We ran r2SCAN+rVV10 on B₄Nb₃ (C2/m, No. 12) and found that its electronic density of states near the Fermi level (within about 0.4 eV) is 0.286 states/eV per atom.

We ran HSE06+D3(BJ) on an atomically thin sheet of MoNbS₈W₂ (Pm, No. 6) (1 ML) and found that its work function φ is 6.08 eV.

When a neutral vacant Mo site (Va_Mo) (site 1 of 5) in CMo₅N₇Nb₃ (Pm, No. 6) (simulation box of 32 atoms) is calculated with DFT (r2SCAN), the avg. 1NN radial relaxation around the defect (+ outward, − inward) is 0.078 Å and the maximum atomic displacement in the host lattice is 0.232 Å.

When BrSbSr₂ (I4₁/amd, No. 141) is calculated with DFT (r2SCAN) (remark: doubtful), the average electron effective mass is 0.40 m0.

When an atomically thin sheet of BaBi₂O₄ (R-3m, No. 166) (1 ML) is calculated with r2SCAN+D3(BJ), the computed bandgap energy is 3.27 eV.

We ran GFN1-xTB (tight binding) on a neutral Li interstitial in Si6C5Ge (P-4m2) (48-atom cell) and found that its electronic density of states near the Fermi level (within about 0.4 eV) is 0.060 states/eV per atom.

When In₂LaY₃ (Pmc2₁, No. 26) is calculated with DFT (PBEsol), the electronic density of states near the Fermi level (within about 0.4 eV) is 1.165 states/eV per atom.

When a (100)-oriented surface of CGaTi₃ (P4/mbm, No. 127) (5.8 Å thick film) is calculated with HISS, the electronic density of states near the Fermi level (within about 0.2 eV) is 0.305 states/eV per atom.